DFT results

formula; symmetry; method; remark; computed band gap [eV]; experiment
ordered Mg0.5Zn0.5O; I-42d, no. 122; DD-r2SCANH with spin-orbit coupling; -; 5.23; Mg0.5Zn0.5O (alloy): band gap = 4.5 eV (film, metastable solid solution)
LaTlP2S6; P2_1/c, no. 14; HSEsol; -; 3.46; -
MoGa16Si15O48; P312, no. 149; HSE06 hybrid DFT; -; 2.15; -
HgAg2SiTe2Se2; C2, no. 5; HSE06+D3; -; 1.07; -
SnHgCu2Te2Se2; Fmm2, no. 42; HSE06 hybrid DFT; -; 0.17; -
magnesium thioindate; P4_122, no. 91; HSE06 hybrid DFT; -; 2.11; -
AlSbO3; R3m, no. 160; HSE06 hybrid DFT; -; 4.19; -
TaNdRa2O6; Fm-3m, no. 225; DD-r2SCANH; 4f levels left out; 5.85; -
wolframite-type manganese(II) molybdate; P2/c, no. 13; r2SCANh; -; 2.24; -
chalcopyrite BeSnAs2; I-42d; HSE06 hybrid DFT; -; 1.24; -
Sc2Ba3O6; I4/mmm, no. 139; an optimally tuned hybrid with spin-orbit coupling; -; 4.13; -
HgMg2Te3; Cmc2_1, no. 36; HSE06 hybrid DFT; -; 2.19; -